## Ag2Rb [P6/mmm, #191]
r2SCAN+rVV10 results
least plasma energy over polarisations: 2.44 eV
ratio of the second-greatest to the greatest of the three principal plasma energies: 1
share of sunlight that a flat surface absorbs: 50 %
transmittance of daylight through a film 10 nm thick: 53 %
plasmonic quality −ε1/ε2 at 633 nm: 0.16
reflectance at 633 nm: 42 %

## MgAl2Nb4O10 [Pnnm], (100) surface
r²SCAN results
surface energy: 1.85 J/m2